First-principles data

formula & symmetry & case & theory & result \\
\hline
La2Pd4Al3Si & P-4m2 & on the lattice of La2Pd4Ga3Si & HISS & theoretical energy gap 0.0 eV \\
B2 PdIn & - & - & rev-vdW-DF2 & V/N 18 Å³/atom \\